Computed values

lithium niobate-type ZnGeO₃ (-1.6% equibiaxial strain in (112̄0)) was studied in PBEsol, where its onset of strong absorption (10 per μm) equals 3.655 eV, its reflectance at 589 nm equals 15.21 %, its refractive index at 589 nm equals 2.279, its extinction coefficient at 589 nm equals 0.013, its refractive index at 193 nm equals 2.300 and its extinction coefficient at 193 nm equals 0.677. Within HSE06, MgTiF6 (space group P-31c) is found to have an onset of strong absorption (10 per μm) of 6.997 eV, a reflectance at 589 nm of 4.394 %, a refractive index at 589 nm of 1.530, an extinction coefficient at 589 nm of 0.000, a refractive index at 193 nm of 1.884 and an extinction coefficient at 193 nm of 0.000.